Simulation summary

- manganese aluminum (MnAl) (P4/mmm, no. 123): mBEEF net magnetization 1.67 μ_B/atom
- Co₂Fe intermetallic (C2/c, no. 15): vdW-DF-cx net magnetization 1.85 μ_B/atom